First-principles data

When Ca on Ga's site next to Ge on Ga's site in wurtzite GaN (P63mc) (charge +1, spin 1/2, about C1 symmetry, nucleus: Ga with 4 N at 1.92 to 1.96 Å, 1.96 Å from the atom with the most spin, the lower in isotropic coupling's size of 2 such) is calculated with HSE06 hybrid DFT (remark: the isotropic part lacks core polarization), the isotropic ⁶⁹Ga hyperfine coupling a is -97.6 MHz and the axial ⁶⁹Ga hyperfine coupling b (A∥ = a + 2b) is 1.35 MHz.